| Formula | Symmetry | System | Theory | Result |
|---|---|---|---|---|
| MnFe3Co3Pt intermetallic | Pmm2, orthorhombic | +1.6% (010) biaxial strain | DFT-r2SCAN | unit-cell edge length a 2.902 Å; b lattice parameter 4.124 Å; c 8.390 Å; ρ_calc 9.829 g/cc; mean nearest-neighbour distance 2.486 Å; shortest Co–neighbor distance in the first coordination shell 2.397 Å |
| ordered Cd0.5Hg0.25Zn0.25Te | Cm, monoclinic | - | DFT-HSE06 | unit-cell edge length a 15.14 Å; b lattice parameter 4.560 Å; c 7.917 Å; ρ_calc 6.175 g/cc; mean nearest-neighbour distance 2.753 Å; β (conventional cell) 99.91 degrees |
| Ti5Ni3 intermetallic | P4/mmm, tetragonal | +1.2% (001) biaxial strain | DFT-r2SCAN | unit-cell edge length a 3.011 Å; c 12.64 Å; ρ_calc 6.018 g/cc; mean nearest-neighbour distance 2.603 Å; shortest Ti–neighbor distance in the first coordination shell 2.555 Å; largest Ti–ligand distance in the first coordination shell 3.316 Å |
| Li2CdSTe | P3m1 | +4.5% biaxial strain in the (0001) plane | DFT-HSE06 | unit-cell edge length a 4.496 Å; c 6.753 Å; ρ_calc 4.017 g/cc; mean nearest-neighbour distance 2.666 Å; shortest Cd–neighbor distance in the first coordination shell 2.519 Å; largest Cd–ligand distance in the first coordination shell 2.840 Å |